Calculated properties

With r²SCAN, we obtain for a Ga atom (with a share of the trapped electrons; neighbours O at 1.95, 1.97 and 1.98 Å; nearest metal Ga at 2.47 Å; 2.58 Å from the defect) at interstitial H (charge -1; as a hydroxyl; nearest metals Ga at 2.4 Å, Ga at 2.4 Å, Ga at 2.6 Å, Ga at 2.6 Å and Ga at 2.6 Å) in amorphous Ga2O3 (remark: not checked against measurements; a learned potential made the glass; metals trap two of the electrons; includes a lasting rearrangement of the glass; without the cell's charged background, about 0.2 eV higher per unit of positive charge; with the core hole its sign may differ) an initial-state Ga 1s core-level binding energy shift relative to the Ga average in the defect-free film of -0.01 eV and an initial-state ΔBE(Ga 1s) vs. the same atom without the defect of -0.17 eV. Calculations on the band of the Ge-Si stretch of SiH2 bonded to Cl and Ge (one mode per cell) at the reacting site after the step SiH2Cl2(g) → SiH2Cl* + Cl* (at two bonded surface atoms (bare Si and bare Ge)) on H-terminated Si(110) (apart from the reaction site) (supercell cross-section 1.3 nm²) with r2SCAN+rVV10 (remark: not checked against measurements; the product may have lower forms; less sure, as it couples to atoms that were held) yield an infrared intensity per cell for polarization perpendicular to the surface of 0.0 km/mol. With r²SCAN, we obtain for an additional iridium atom in the amorphous HfAl2O5 matrix (defect charge +1, ensemble average over cells) (remark: a learned potential made the glass) a Bader charge on the iridium (Ir) atom before migration of 0.44 e, a net spin moment at the start of migration of 0.0 Bohr magnetons, a distance between Ir and the closest neighboring atom in the initial configuration for migration of 2.04 Å and a strain energy of the glass in the initial state of migration of 2.04 eV. With r²SCAN, we obtain for vanadium (V, which isn't a vacancy) on Y's site in cubic Y2O3 [Ia-3] (on the Y site with 6 O neighbours at a mean 2.28 Å, net spin 1 μB at charge +1 and 2 μB at charge 0) (remark: a real capture probably passes through an excited state; such barriers missed their lab check, and real ones can be far lower) a Marcus-theory energy barrier to electron capture, initial charge +1 of 0.45 eV.